Simulation summary

## W diffusion along the Σ13 (31-40)[0001] symmetric tilt grain boundary in hcp Ru
DFT (r2SCAN) results
remark: this method missed its lab check
energy of the substitutional W above the most stable state of W there: 0.00 eV
energy of the pair of substitutional W and a vacancy on Ru sites above the most stable state of W there: 1.42 eV
energy of the W interstitial or interstitialcy above the most stable state of W there: 2.33 eV

## W diffusion along the coincidence interface of Ru(0001) with Ti(0001), CSL-type match of 16:13 surface cells, in-plane rotation 13.9°, Ti strain 2.2% and 2.2%
RPBE results
remark: the same calculation in r2SCAN missed its lab check; an idealized interface
energy of the substitutional W above the most stable state of W there: 0.00 eV

## W interfacial diffusion along the coincidence boundary between Ir(111) and 3C-SiC(111) terminated by Si, near-coincidence 4:3 cell, rotated through 30°, SiC layer under 1.9% and 1.9% in-plane strain
DFT-PBEsol results
remark: the same calculation in r2SCAN missed its lab check; an idealized interface
energy of the substitutional W above the most stable state of W there: 0.00 eV
energy of the pair of substitutional W and a vacancy on Ir sites above the most stable state of W there: 1.45 eV